Crystal, Functional, Remark, Result
InGaSb2 (100) [zincblende (110)]/C-type Pr2O3 (110) stack, r2SCAN+rVV10, -, work of separation 0.569 J/m2; shortest interfacial contact distance 2.13 Å; interface dipole (ID) 1.62 eV
amorphous Zr0.8La0.2O1.9 on GaN, r²SCAN, a learned potential made the glass, gate insulator density ρ_ins 5.46 g/cm3; gate dielectric optical permittivity ε_opt 4.41